Simulation summary

With DFT (r2SCAN), we obtain for SnRhY (space group No. 189) a N(E_F) including spin-orbit coupling of 0.58 per eV per atom. With DFT (r2SCAN), we obtain for CrMo₂Ta (space group No. 99) a N(E_F) including spin-orbit coupling of 0.46 per eV per atom.